First-principles data

GeCl4 [P-43m, No. 215] by rev-vdW-DF2 -> net magnetic moment μ 0.0 μB per atom
Y2Br2Cl [C2/m, No. 12] by HSE06+D3 -> formation energy per atom -1.9 eV atom⁻¹
Li2MnBr4 [I-4, No. 82] by r²SCAN+U -> D_calc 3.24 g/cm³, formation energy with respect to competing phases 35 meV atom⁻¹
NaAuH3 [C2/m, No. 12] by DFT (r2SCAN) -> net magnetic moment μ 0.0 μB per atom
CaSnN2 [I-42d, No. 122] by a calculation of effective masses (r²SCAN on HSE06's structure, without spin-orbit coupling) -> average hole effective mass 1.35 m0, electron DOS mass 0.28 m0, lightest principal electron mass 0.23 m0, effective electron mass mn* in the direction of largest mass 0.32 m0, interband spacing to the next-higher band at the electron band edge 2.80 eV, hole DOS mass 2.64 m0
HgAlCl4 [P-1] by the Bethe-Salpeter equation (on r²SCAN's bands) -> BSE binding energy of the lowest singlet exciton 1.121 eV, energy offset ΔE of the lowest optically bright exciton from the lowest singlet state 0.000 meV, energy of the first non-dark singlet exciton relative to the lowest singlet 0.000 meV, first bright exciton's total oscillator strength 1.37 per nm³, lowest bright exciton oscillator strength for optimally polarised light 4.1 per nm³, energy of the lowest singlet exciton relative to the lowest triplet 860.4 meV
Ba2TiOF6 [Cc, No. 9] by DFT-PBEsol -> formation energy per atom -3.7 eV atom⁻¹
Ba2AsBr [R-3m, No. 166] by vdW-DF-cx -> net magnetic moment μ 0.0 μB per atom